{"compound": "AuPt₃Sb₈", "space_group": "R3̄, No. 148", "system": "point defect Si_{Sb} (next to 1 Au, 2 Pt and 1 Sb), substituted fraction x = 1/16", "method": "WC", "density of states within about 0.4 eV of the Fermi level [states/eV per atom]": 0.268}
{"compound": "PtYMg₅", "space_group": "Cmcm, No. 63", "system": "point defect Cu_{Mg} (10-fold site), substituted fraction x = 1/30", "method": "DFT (LDA)", "density of states within about 0.4 eV of the Fermi level [states/eV per atom]": 0.481}
{"compound": "BiSc₃SbTe", "space_group": "C2, No. 5", "method": "SOGGA", "density of states within about 0.4 eV of the Fermi level [states/eV per atom]": 0.472}
{"compound": "BiLa₂Mg₂SbO", "space_group": "Cmcm, No. 63", "method": "DFT (LDA)", "density of states within about 0.4 eV of the Fermi level [states/eV per atom]": 0.481}
{"compound": "BiBaO₃", "space_group": "P1̄, No. 2", "system": "point defect Sn_{Bi} (site 2 of 2), substituted fraction x = 1/6", "method": "optB86b-vdW", "density of states within about 0.4 eV of the Fermi level [states/eV per atom]": 0.122}
{"compound": "GaCu₂Zr", "space_group": "P6₃/mmc, No. 194", "system": "point defect Nb_{Zr}, substituted fraction x = 1/8", "method": "DFT-HSE06", "density of states within about 0.4 eV of the Fermi level [states/eV per atom]": 0.310}
{"compound": "InTa₅", "space_group": "C2/m, No. 12", "method": "DFT-HSE06", "density of states within about 0.4 eV of the Fermi level [states/eV per atom]": 0.591}
{"compound": "Ni₄Co₃W", "space_group": "I4/mmm, No. 139", "system": "point defect Fe_{Co} (next to 4 Co and 8 Ni), substituted fraction x = 1/12", "method": "DFT-PBEsol", "density of states within about 0.4 eV of the Fermi level [states/eV per atom]": 1.096, "spin polarisation near the Fermi level [%]": -32.01, "net spin moment of the cell [μB]": 18.68, "largest spin moment on one atom [μB]": 2.716}
{"compound": "VMoO5", "space_group": "P4/n", "system": "W substituting for Mo, 1 in 4", "method": "DFT-r2SCAN", "density of states within about 0.4 eV of the Fermi level [states/eV per atom]": 0.025, "spin polarisation near the Fermi level [%]": 54.95, "largest spin moment on one atom [μB]": 0.725}
{"compound": "CuScMg₂", "space_group": "P4mm, No. 99", "system": "neutral point defect V_{Cu}, 32 atoms/cell", "method": "DFT (LDA)", "density of states within about 0.4 eV of the Fermi level [states/eV per atom]": 0.767}
{"compound": "tetragonal MoO₂", "method": "DFT-PBEsol", "density of states within about 0.4 eV of the Fermi level [states/eV per atom]": 0.555, "spin polarisation near the Fermi level [%]": 41.09, "largest spin moment on one atom [μB]": 1.676}
{"compound": "GaIrZr₄", "space_group": "I422, No. 97", "system": "neutral point defect Zr_{Ir}, 24 atoms/cell", "method": "DFT-HSE06", "density of states within about 0.4 eV of the Fermi level [states/eV per atom]": 0.800}
{"compound": "Mo₁₀Nb₅Zr", "space_group": "Imma, No. 74", "system": "pair in the middle configuration", "method": "DFT-r2SCAN", "density of states within about 0.4 eV of the Fermi level [states/eV per atom]": 0.613, "interaction energy of the pair (negative for attraction) [eV]": 0.003}
{"compound": "Sc₃AsTe", "space_group": "P2₁/m, No. 11", "method": "DFT-r2SCAN", "density of states within about 0.4 eV of the Fermi level [states/eV per atom]": 0.748}
{"compound": "Ta6W5Al", "space_group": "C2/m", "system": "neutral Ta vacancy (next to 1 Al, 6 Ta and 7 W), 24-atom cell", "method": "DFT-PBEsol", "density of states within about 0.4 eV of the Fermi level [states/eV per atom]": 0.771}
{"compound": "SnNi₇", "space_group": "Fm3̄m, No. 225", "method": "DFT (LDA)", "density of states within about 0.4 eV of the Fermi level [states/eV per atom]": 1.475, "spin polarisation near the Fermi level [%]": -28.22, "largest spin moment on one atom [μB]": 0.460}
{"compound": "L12 Rh₃Ti", "system": "point defect Mo_{Ti}, substituted fraction x = 1/8", "method": "DFT-r2SCAN", "density of states within about 0.4 eV of the Fermi level [states/eV per atom]": 0.758}
{"compound": "Zn₄AgBa₂Ge₃", "space_group": "P4̄m2, No. 115", "system": "neutral point defect V_{Ag}, 40 atoms/cell", "method": "MS-PBEl", "density of states within about 0.4 eV of the Fermi level [states/eV per atom]": 0.312}
{"compound": "cubic MoBaO₃", "system": "point defect Se_{Mo}, with 25% selenium", "method": "rev-vdW-DF2", "remark": "doubtful: the average over energy may be far from the value at the Fermi level itself, and can even change the other way", "density of states within about 0.4 eV of the Fermi level [states/eV per atom]": 0.369}
{"compound": "AuCuMn₂Zr₁₂", "space_group": "Cmmm, No. 65", "method": "DFT-PBEsol", "density of states within about 0.4 eV of the Fermi level [states/eV per atom]": 1.035, "energy of mixing from Zr6MnAu and Zr6MnCu in the Cmmm structure [meV/atom]": 3.791}
{"compound": "Ir₂CaGe₂", "space_group": "I4/mmm, No. 139", "system": "neutral point defect Arᵢ, 25 atoms/cell", "method": "DFT-r2SCAN", "density of states within about 0.4 eV of the Fermi level [states/eV per atom]": 0.270}
{"compound": "CuWTi₂", "space_group": "P4/mmm, No. 123", "system": "neutral point defect Ti_{Cu}, 32 atoms/cell", "method": "DFT-PBEsol", "density of states within about 0.4 eV of the Fermi level [states/eV per atom]": 1.008}
{"compound": "PdUSb₂", "space_group": "P4/nmm, No. 129", "method": "mTASK", "density of states within about 0.4 eV of the Fermi level [states/eV per atom]": 0.726, "largest spin moment on one atom [μB]": 2.338}
{"compound": "IrBaGe", "space_group": "P4/nmm, No. 129", "system": "point defect Si_{Ge}, substituted fraction x = 1/16", "method": "DFT-PBEsol", "density of states within about 0.4 eV of the Fermi level [states/eV per atom]": 0.604}